Simulation summary

## YCu2Al2 (#139)
DFT-r2SCAN results
interband ε2 (3 eV): 10
interband ε2 (5 eV): 7.3

## CoIr3 (#123)
DFT-r2SCAN results
interband ε2 (0.5 eV): 146
interband ε2 (0.75 eV): 93
interband ε2 (1 eV): 80
interband ε2 (1.25 eV): 59
interband ε2 (1.5 eV): 48
interband ε2 (2 eV): 36

## Sc2Cu4Zn5 (Fmmm)
DFT-r2SCAN results
interband ε2 (3 eV): 11
interband ε2 (5 eV): 7.0

## La2Au3InGa4 (#115)
DFT-r2SCAN results
interband ε2 (0.5 eV): 66
interband ε2 (0.75 eV): 27
interband ε2 (1 eV): 24
interband ε2 (1.25 eV): 19
interband ε2 (1.5 eV): 19
interband ε2 (2 eV): 21

## γ2-AuZn3
DFT-r2SCAN results
interband ε2 (3 eV): 15
interband ε2 (5 eV): 3.7

## Ag2Au (#63)
DFT-r2SCAN results
interband ε2 (0.5 eV): 103
interband ε2 (0.75 eV): 31
interband ε2 (1 eV): 12
interband ε2 (1.25 eV): 6.3
interband ε2 (1.5 eV): 4.4
interband ε2 (2 eV): 3.0

## TiPdAgAl (#216)
DFT-r2SCAN results
interband ε2 (3 eV): 15
interband ε2 (5 eV): 10

## ScPd3In2 (#123)
DFT-r2SCAN results
interband ε2 (3 eV): 10
interband ε2 (5 eV): 9.1

## Ba2Pt4Ga3Al (#115)
DFT-r2SCAN results
interband ε2 (3 eV): 6.9
interband ε2 (5 eV): 5.5

## Hf5In3B (#193)
DFT-r2SCAN results
interband ε2 (3 eV): 11
interband ε2 (5 eV): 9.5

## Ti2IrPt (#123)
DFT-r2SCAN results
interband ε2 (0.5 eV): 33
interband ε2 (0.75 eV): 16
interband ε2 (1 eV): 21
interband ε2 (1.25 eV): 17
interband ε2 (1.5 eV): 23
interband ε2 (2 eV): 32

## TiNbZn (P4/nmm)
DFT-r2SCAN results
interband ε2 (0.5 eV): 35
interband ε2 (0.75 eV): 60
interband ε2 (1 eV): 67
interband ε2 (1.25 eV): 52
interband ε2 (1.5 eV): 43
interband ε2 (2 eV): 22

## Ca2Ni2Al (C2/c)
DFT-r2SCAN results
interband ε2 (0.5 eV): 73
interband ε2 (0.75 eV): 52
interband ε2 (1 eV): 42
interband ε2 (1.25 eV): 27
interband ε2 (1.5 eV): 22
interband ε2 (2 eV): 16

## Sr2Cu3AgSn4 (#115)
DFT-r2SCAN results
interband ε2 (3 eV): 11
interband ε2 (5 eV): 5.4

## SrAu2Si2 (#139)
DFT-r2SCAN results
interband ε2 (0.5 eV): 14
interband ε2 (0.75 eV): 23
interband ε2 (1 eV): 19
interband ε2 (1.25 eV): 12
interband ε2 (1.5 eV): 11
interband ε2 (2 eV): 11

## Ca2Ir3AlSi4 (P-4m2)
DFT-r2SCAN results
interband ε2 (3 eV): 9.3
interband ε2 (5 eV): 6.5